| Formula | Space group | Case | Method | Remark | Result |
|---|---|---|---|---|---|
| Bi$_{2}$Sn$_{3}$As$_{6}$ | Cm | - | rev-vdW-DF2 | - | DOS within ~0.4 eV of E$_{F}$ 0.294 states/eV per atom |
| (100) Cs$_{2}$SnCl$_{2}$I$_{2}$ surface | I4/mmm | d$_{slab}$ = 13.8 Å | DFT-HSE06 | - | electron affinity 2.60 eV |
| ZrP$_{2}$O$_{6}$F$_{2}$ | P$\bar{3}$ | neutral V$_\text{P}$ defect, calculated in a cell of 33 atoms | rev-vdW-DF2 | - | calculated E$_{LUMO}$ − E$_{HOMO}$ 1.150 eV |
| In$_{2}$Ga$_{4}$Te$_{5}$Se | Cm | - | rVV10 | - | bulk modulus B$_{0}$ 24 GPa |
| ordered Sn$_{0.25}$Si$_{0.25}$Ge$_{0.5}$ | Pmc2$_{1}$ | - | DFT-r2SCAN | - | lattice parameter a 4.123 Å; b-axis lattice constant 8.273 Å; unit cell dimension c 11.63 Å |
| Ru2Pt3 | R-3m | - | DFT-PBEsol | - | enthalpy of formation -0.01 eV per atom |
| Sc$_{2}$Rh$_{4}$Pt$_{2}$B | I4/mmm | Cl$_\text{B}$ defect, 1 out of 4 | PET-OMat-S (machine-learned potential) | - | substitution energy E$_{sub}$ 4.58 eV |
| PdAl$_{2}$ | Fm$\bar{3}$m | Sc$_\text{Al}$ defect, 1 out of 16 | AM05 | - | DOS within ~0.4 eV of E$_{F}$ 0.415 states/eV per atom |
| (001) Ni$_{2}$B surface | Pnma | d$_{slab}$ = 9.3 Å | EV93 | - | DOS within ~0.2 eV of E$_{F}$ 0.577 states/eV per atom |
| In$_{4}$PAsSb$_{2}$ | I$\bar{4}$2m | Mg$_\text{In}$ defect, 1 out of 16 | DFT-r2SCAN | - | lattice parameter a 6.288 Å; unit cell dimension c 12.48 Å; average bond length at the dopant site (4 nearest neighbors) 2.691 Å; volume change per atom -0.824 % |
| Pd$_{5}$SnSe$_{2}$ | - | Ni$_\text{Pd}$ defect (10-fold site) in a sheet, 1 out of 20 | PBEsol+U | doubtful | WF 4.82 eV |
| CuAlSTe | Cc | - | DFT-r2SCAN | - | atomic volume 22.4 Å3/atom |
| Li$_{3}$YAs$_{2}$ | - | (10$\bar{1}$0) slab, ca. 11 Å thick, in the ordered crystal's own setting, outermost Li sites occupied by In | vdW-DF-cx | - | DOS within ~0.2 eV of E$_{F}$ 0.277 states/eV per atom |
| HfZr3Cl8 | Cm | - | rVV10 | doubtful | electron band mass 0.66 m_e |
| Sn$_{2}$Bi$_{10}$Se$_{9}$O$_{12}$ | Amm2 | intermediate pair configuration | DFT-HSE06 | - | calculated largest energy gap near the Fermi level 1.093 eV; calculated E$_{LUMO}$ − E$_{HOMO}$ 1.093 eV |
| AgIn$_{5}$ | - | (110) slab, approx. thickness 9 Å, Zn instead of the outermost In | DFT-HSE06 | - | WF 3.99 eV |